Computed values

rev-vdW-DF2 run on atomic H adlayer on Al/Co-terminated CoAl(110), 0.91 nm² cell (remark: not checked against measurements) finished: mean reaction energy per adsorbate for forming the adlayer from H2(g), at 17.6 nm⁻² = -0.45 eV, mean reaction energy per adsorbate for forming the adlayer from H2(g), at 19.7 nm⁻² = -0.38 eV, mean reaction energy per adsorbate for forming the adlayer from H2(g), at 21.9 nm⁻² = -0.29 eV, mean reaction energy per adsorbate for forming the adlayer from H2(g), at 23.0 nm⁻² = -0.24 eV
r²SCAN+rVV10//rev-vdW-DF2 run on P adatom overlayer on Si-terminated MoSi2(112) (tetragonal phase), 1.24 nm² cell (remark: not checked against measurements; the surface itself rearranges; lies above a mixture of thinner and denser layers in rev-vdW-DF2; may be far too high, as forms that rebuild the surface were set aside) finished: E_f per adsorbate at 12.1 nm⁻² (average, referenced to PH3(g) and H2(g)) = -0.37 eV
r²SCAN+rVV10//rev-vdW-DF2 run on an adlayer of IrCp on Si-terminated IrSi(011) (axes b < a < c), 1.57 nm² cell (remark: not checked against measurements) finished: average formation energy per adsorbate at a coverage of 0.6 nm⁻², relative to bulk Ir and gas-phase CH4 and H2 = 5.08 eV, average formation energy per adsorbate at a coverage of 1.3 nm⁻², relative to bulk Ir and gas-phase CH4 and H2 = 5.08 eV, average formation energy per adsorbate at a coverage of 1.9 nm⁻², relative to bulk Ir and gas-phase CH4 and H2 = 5.09 eV, average formation energy per adsorbate at a coverage of 2.5 nm⁻², relative to bulk Ir and gas-phase CH4 and H2 = 5.07 eV, average formation energy per adsorbate at a coverage of 3.2 nm⁻², relative to bulk Ir and gas-phase CH4 and H2 = 5.45 eV, average formation energy per adsorbate at a coverage of 3.8 nm⁻², relative to bulk Ir and gas-phase CH4 and H2 = 5.84 eV
optB88-vdW//rev-vdW-DF2 run on (100) facet of HfN, Hf/N-terminated, with adsorbed CH3O, 1.03 nm² cell (remark: not checked against measurements; the surface itself rearranges; lies above a mixture of thinner and denser layers in rev-vdW-DF2; the program warned about an electronic state) finished: mean energy of formation per adspecies at a surface density of 10.7 nm⁻², relative to CH4(g), H2O(g) and H2(g) = -0.62 eV
rev-vdW-DF2 run on an adlayer of NiCp on Ni(111), 1.32 nm² cell (remark: not checked against measurements) finished: average formation energy per adsorbate at a coverage of 0.8 nm⁻², relative to bulk Ni and gas-phase CH4 and H2 = 5.18 eV, average formation energy per adsorbate at a coverage of 1.5 nm⁻², relative to bulk Ni and gas-phase CH4 and H2 = 5.10 eV, average formation energy per adsorbate at a coverage of 3.0 nm⁻², relative to bulk Ni and gas-phase CH4 and H2 = 5.14 eV, average formation energy per adsorbate at a coverage of 3.8 nm⁻², relative to bulk Ni and gas-phase CH4 and H2 = 5.44 eV, average formation energy per adsorbate at a coverage of 4.5 nm⁻², relative to bulk Ni and gas-phase CH4 and H2 = 5.67 eV, average formation energy per adsorbate at a coverage of 5.3 nm⁻², relative to bulk Ni and gas-phase CH4 and H2 = 5.94 eV
rev-vdW-DF2 run on CHC adlayer on Si-terminated Mo3Si(110), 1.35 nm² cell (remark: not checked against measurements; the surface itself rearranges; at best metastable in rev-vdW-DF2; a forced packing, past saturation) finished: E_f per adsorbate at 12.6 nm⁻² (average, referenced to CH4(g) and H2(g)) = 3.61 eV, E_f per adsorbate at 13.3 nm⁻² (average, referenced to CH4(g) and H2(g)) = 4.10 eV
optB88-vdW//rev-vdW-DF2 run on Br/Mo5Si3(110) adlayer system with atomic Br on the Si termination, 1.01 nm² cell (remark: not checked against measurements) finished: mean reaction energy per adsorbate for forming the adlayer from Br2(g), at 1.0 nm⁻² = -2.25 eV, mean reaction energy per adsorbate for forming the adlayer from Br2(g), at 2.0 nm⁻² = -2.23 eV, mean reaction energy per adsorbate for forming the adlayer from Br2(g), at 3.0 nm⁻² = -2.20 eV, mean reaction energy per adsorbate for forming the adlayer from Br2(g), at 5.0 nm⁻² = -1.98 eV, mean reaction energy per adsorbate for forming the adlayer from Br2(g), at 6.0 nm⁻² = -1.91 eV, mean reaction energy per adsorbate for forming the adlayer from Br2(g), at 7.0 nm⁻² = -1.82 eV
optB88-vdW//rev-vdW-DF2 run on adlayer of Cp on Si-terminated tetragonal WSi2(112), 1.66 nm² cell (remark: not checked against measurements; the surface itself rearranges; at best metastable in rev-vdW-DF2; a forced packing, past saturation) finished: E_f per adsorbate at 5.4 nm⁻² (average, referenced to CH4(g) and H2(g)) = 5.76 eV
optB88-vdW//rev-vdW-DF2 run on adlayer of NH2 on the Si-terminated (011) surface of MnP-type RhSi (lattice parameters b < a < c), 1.58 nm² cell (remark: not checked against measurements; lies above a mixture of thinner and denser layers in rev-vdW-DF2) finished: E_f per adsorbate at 6.3 nm⁻² (average, referenced to NH3(g) and H2(g)) = -0.68 eV
rev-vdW-DF2 run on (100) facet of TiN, N/Ti-terminated, with adsorbed NH, 1.07 nm² cell (remark: not checked against measurements; lies above a mixture of thinner and denser layers in rev-vdW-DF2) finished: E_f per adsorbate at 5.6 nm⁻² (average, referenced to NH3(g) and H2(g)) = 0.86 eV
rev-vdW-DF2 run on N-adsorbed RuSi(110) (CsCl-type, mixed Ru/Si termination), 0.97 nm² cell (remark: not checked against measurements; the surface itself rearranges) finished: mean reaction energy per adsorbate for forming the adlayer from N2(g), at 6.2 nm⁻² = -0.06 eV, mean reaction energy per adsorbate for forming the adlayer from N2(g), at 8.2 nm⁻² = -0.04 eV, mean reaction energy per adsorbate for forming the adlayer from N2(g), at 12.3 nm⁻² = 0.04 eV, mean reaction energy per adsorbate for forming the adlayer from N2(g), at 14.4 nm⁻² = 0.15 eV, mean reaction energy per adsorbate for forming the adlayer from N2(g), at 16.5 nm⁻² = 0.22 eV
RPBE//rev-vdW-DF2 run on Rh/Rh(211), 1.07 nm² cell (remark: not checked against measurements; lies above a mixture of thinner and denser layers in rev-vdW-DF2) finished: average formation energy per adsorbate with respect to solid Rh, 3.7 adsorbates/nm² = 0.10 eV, average formation energy per adsorbate with respect to solid Rh, 7.5 adsorbates/nm² = 0.07 eV, average formation energy per adsorbate with respect to solid Rh, 9.4 adsorbates/nm² = 0.05 eV, average formation energy per adsorbate with respect to solid Rh, 13.1 adsorbates/nm² = 0.04 eV, average formation energy per adsorbate with respect to solid Rh, 15.0 adsorbates/nm² = 0.04 eV